gaseous ScCl3(thf)⁻, doublet, anion of: trichloro(tetrahydrofuran)scandium by ωB97X-D3(BJ) => Hirshfeld partial charge on scandium 0.16 e, minimum Hirshfeld atomic charge q(Cl) -0.42 e, maximum Hirshfeld partial charge among the Cl atoms -0.40 e, Hirshfeld partial charge on the C4H8O ligand 0.08 e, unpaired spin population on scandium from Hirshfeld analysis 0.88, integrated spin density on each Cl atom (Hirshfeld partitioning) 0.02